formula, case, functional, remark, result
otherwise clean Si(001)-2×1, "reaction SiH2* → Si* + H2(g) (elimination from an adsorbed fragment; the group's H leaves with one of its own H atoms) bridging the two atoms of one dimer (Si and Si), 2.36 nm² cell", r²SCAN+rVV10, not checked against measurements; a higher saddle may lie on the way, "activation energy Ea 1.78 eV; reverse barrier height with respect to the products in their adsorbed state 0.09 eV; ΔE‡_overall, largest rise from any state to a subsequent one, desorption step included 1.78 eV"
a-SiO2 slab with 4.1 surface OH per nm², "reaction C2H5O* + H2 → EtOH + H* at a full inhibitor layer of ethanol (bound by EtOH + OH* → C2H5O* + H2O; 3.4 per nm²), supercell area of 1.45 nm²", rev-vdW-DF2//r²SCAN+rVV10, r2SCAN+rVV10 missed its lab check on layers' densities and losses; one patch of a glass that a learned potential made; the saddle covers only part of the step; the slab has a lower form, activation energy Ea referenced to the adsorbed state 2.21 eV; transition-state energy relative to the separated reactants 2.09 eV
H-terminated Si0.5Ge0.5(100)-(2×1) with one H per dimer atom, "reaction Si-H* + SiMe3(NMe2) → Si-SiMe3* + HNMe2 (ligand exchange on a hydrogen-ended surface), surface supercell of 1.22 nm²", rev-vdW-DF2//r²SCAN+rVV10, not checked against measurements; one random arrangement of the alloy, "Ea (relative to the adsorbed state) 1.13 eV; transition-state energy relative to the separated reactants 0.69 eV; reverse barrier height with respect to the products in their adsorbed state 0.94 eV; ΔE‡_overall, largest rise from any state to a subsequent one, desorption step included 1.13 eV"
β-Si3N4(0001) with 6.0 OH and 6.0 NH per nm², "reaction O-H* + HfCp(OMe)3 → O-Hf(C5H5)(OMe)2* + MeOH (HfCp(OMe)3 = (cyclopentadienyl)trimethoxohafnium), 1.50 nm² cell", r²SCAN+rVV10, this method missed its lab check on barriers; the slab has a lower form, activation energy Ea referenced to the adsorbed state 0.30 eV; transition-state energy relative to the separated reactants -0.96 eV